Within AM05, the titanium tin nitride Ti2SnN in P63/mmc (-1% biaxial strain in the (0001) plane) is found to have a density of electronic states g(E) within roughly 0.2 eV on either side of the Fermi level of 0.745 states/eV per atom. Within GW (G0W0@PBE), I in I4/mmm (remark: doubtful) is found to have a mean magnitude of the group velocity on the Fermi surface of 13.08 10⁵ m/s. Within MACE-MPA-0 (machine-learned potential), intermetallic Mg3HfRh8 in P3m1 is found to have a heat of formation of -0.4 eV atom⁻¹. full-Heusler ZrCo2Ga in Fm-3m was studied in PET-OMat-S (machine-learned potential), where its heat of formation equals -0.5 eV atom⁻¹. Within LAK, MoW3Te8 in Imm2 (+1% biaxial strain in the (010) plane) (remark: doubtful) is found to have a hole conductivity effective mass (directional harmonic mean) of 1.160 mₑ. Within SCAN, intermetallic Sc2MnNi2 in Immm (remark: not the ground state; doubtful: it includes the strain energy of another functional's geometry) is found to have a heat of formation of -0.4 eV atom⁻¹. Within MACE-MPA-0 (machine-learned potential), RuCo2IrRh2Al6 in Fmm2 is found to have a transverse sound velocity v_t of the polycrystalline aggregate of 3.739 km/s and a Debye temperature (elastic) of 527.0 K. Within MACE-MPA-0 (machine-learned potential), intermetallic CoPt5 in P4/mmm is found to have a modulus of rigidity (Hill average) of 72.15 GPa, a Young's modulus (Voigt–Reuss–Hill average) of 197.8 GPa, a single-crystal elastic constant C11 of 401.1 GPa, a single-crystal elastic constant C12 of 160.4 GPa, a single-crystal elastic constant C13 of 216.2 GPa and a single-crystal elastic constant C33 of 316.0 GPa. Within DFT (PBEsol), intermetallic Ir2RhCo4Ni in P4/mmm is found to have a density of electronic states g(E) within roughly 0.2 eV on either side of the Fermi level of 1.602 states/eV per atom, a spin polarization around the Fermi energy of -8.84 %, a maximum local spin moment of 0.955 μ_B, a m_L (most magnetic element) of 0.069 μ_B, a modulus of rigidity (Hill average) of 152.9 GPa and a Young's modulus (Voigt–Reuss–Hill average) of 379.3 GPa. K2PbHfSe4 in P2/m was studied in DFT (r2SCAN), where its hole conductivity effective mass (directional harmonic mean) equals 0.388 mₑ, its modulus of rigidity (Hill average) equals 24.24 GPa, its Young's modulus (Voigt–Reuss–Hill average) equals 60.17 GPa, its Hill-averaged Poisson ratio equals 0.241 and its polycrystalline longitudinal elastic wave velocity v_l equals 3.560 km/s. the manganese ruthenium germanide MnRuGe in P63/mmc was studied in SevenNet-l3i5 (machine-learned potential), where its volume equals 14 Å^3/atom. Within hybrid DFT (HSE06), TiTaSTe3 in P3m1 is found to have a calculated band gap of 0.0 eV. Within DFT (r2SCAN), AuCd-type NbPt (+1.5% shear strain between [001] and [100]) is found to have a density of electronic states g(E) within roughly 0.2 eV on either side of the Fermi level of 0.824 states/eV per atom, a mean magnitude of the group velocity on the Fermi surface of 4.176 10⁵ m/s, an energy relative to the unstrained structure of 1.188 meV per atom and a shear stress component of 1.586 GPa. intermetallic Co2NiCu3Sn2 in Pm (-1% uniaxial strain along [001]) was studied in DFT (r2SCAN), where its density of electronic states g(E) within roughly 0.2 eV on either side of the Fermi level equals 0.540 states/eV per atom, its spin polarization around the Fermi energy equals -28.93 % and its maximum local spin moment equals 1.591 μ_B. MoSi3C4 in Pmm2 (Pm order) was studied in vdW-DF2, where its density of electronic states g(E) within roughly 0.4 eV on either side of the Fermi level equals 0.300 states/eV per atom. Within DFT (r2SCAN), Ba2TiSnO6 in P4/mmm is found to have a unit-cell parameter a of 4.074 Å, a length of lattice vector c of 8.114 Å, a density of 6.624 g/cm³ and a mean nearest-neighbour distance of 2.172 Å.